At the r²SCAN level, BaMg₂Ga₂N₄ [Cm, #8] shows an elastic constant (C11) of 214 GPa, an elastic constant (C12) of 79.5 GPa, an elastic constant (C13) of 79.7 GPa, an elastic constant (C22) of 256 GPa, an elastic constant (C23) of 80.9 GPa and an elastic constant (C33) of 213 GPa.
At the r²SCAN level, Ti₂PtIn [P4/mmm, #123] shows an elastic constant (C11) of 182 GPa, an elastic constant (C12) of 140 GPa, an elastic constant (C13) of 121 GPa, an elastic constant (C33) of 205 GPa, an elastic constant (C44) of 88.3 GPa and an elastic constant (C66) of 88.8 GPa.
At the r2SCAN+U level, ZnNi2TeO6 [Pnnm] shows an elastic constant (C44) of 66.2 GPa, an elastic constant (C55) of 79.1 GPa and an elastic constant (C66) of 79.0 GPa.
According to r2SCAN+rVV10, La4N2TeSe2 [C2/m] has a nearest neighbours (La–N) of 2.22 Å, a nearest neighbours (La–Se) of 3.19 Å and a nearest neighbours (La–Te) of 3.24 Å.